- Se interstitial inside the layer of free-standing monolayer 2H-WSe2: HSE06 (remark: the same atoms are lower as another defect; not checked against measurements) formation energy when neutral (from solid Se) 6.38 eV, formation energy when neutral (W-rich) 7.35 eV, formation energy when neutral (Se-rich) 6.38 eV
- Ga on S's site in free-standing monolayer 2H-MoS2: r2SCAN+rVV10 (remark: a lower bound, as the guest's own compounds aren't counted; not checked against measurements) formation energy when neutral (Mo-rich, with Ga from solid Ga) 2.06 eV, formation energy when neutral (S-rich, with Ga from solid Ga) 3.45 eV
- Fe_W defect in a free-standing 2H-WS2 monolayer: HSE06 (remark: a hybrid suits the metal reservoir poorly; not checked against measurements) formation energy when neutral (from bcc Fe and bcc W) 3.40 eV